Computed values

DFT (r2SCAN) gives SnGaMg₁₄ (space group #123) a permittivity at 633 nm (ε1) of -29 and a permittivity at 633 nm (ε2) of 15. DFT (r2SCAN) gives Ba2MgGa4Al3 (space group P-4m2) a bulk modulus of 52 GPa.